{"compound": "V5MnRu6", "space_group": "Cmmm", "system": "(010) surface, 6.3 Å film", "method": "PBEsol+DMFT", "remark": "not the ground state", "highest long-lived on-site d-electron moment in the paramagnetic (PM) phase [μ_B]": 3.182, "largest unscreened (instantaneous) d-shell local moment [μ_B]": 3.437}